Task: estimate the WC result for Sn3SbO4F3 in R3.
Answer: formation energy per atom -1.60 eV/atom

Task: estimate the vdW-DF-cx result for CdZr in P4/nmm (remark: doubtful: it includes the strain energy of another functional's geometry).
Answer: formation energy per atom -0.14 eV/atom

Q: What does PET-OMAD-S (machine-learned potential) give for Mg5HgS2Se2Te2 in P1?
A: The formation energy per atom is -0.96 eV/atom.

Q: What does HSE06 give for Pb3SnTe4 in C2/m?
A: The formation energy per atom is -0.42 eV/atom.

Task: estimate the SOGGA result for EuMn2Bi2 in P-3m1 (remark: not the ground state).
Answer: formation energy per atom 0.10 eV/atom

Q: What does WC give for GePdNi2Si2 in P4mm?
A: The formation energy per atom is -0.34 eV/atom.

Q: What does RPA@r2SCAN give for Zr2GaC in R3m?
A: The formation energy per atom is -0.80 eV/atom.

Q: What does rMS-RPBEl give for RuAg4 in R-3m?
A: The formation energy per atom is 0.26 eV/atom.

Task: estimate the mBEEF result for Cs2PbCl2Br2 in I4/mmm.
Answer: formation energy per atom -1.82 eV/atom

Task: estimate the PET-OMat-S (machine-learned potential) result for Ti4NiPd in P4/mmm.
Answer: formation energy per atom -0.38 eV/atom

Q: What does vdW-DF-cx give for RaAg2Cl6 in Immm?
A: The formation energy per atom is -1.19 eV/atom.

Task: estimate the HSE06 result for BaCdSn2Se4 in C2/m (remark: doubtful: it includes the strain energy of another functional's geometry).
Answer: formation energy per atom -0.89 eV/atom

Q: What does BEEF-vdW give for Cs3Ag2AuCl6 in C2/m?
A: The formation energy per atom is -1.33 eV/atom.

Q: What does PET-MAD-S 1.6 (machine-learned potential) give for Ba4Pb2BiAsSb2 in Pm?
A: The formation energy per atom is -0.93 eV/atom.

Task: estimate the PBEsol result for RhAu2Zn3 in P4/mmm.
Answer: formation energy per atom -0.30 eV/atom

Q: What does r2SCAN give for Sr2CdBi2 in Cmc21?
A: The formation energy per atom is -0.89 eV/atom.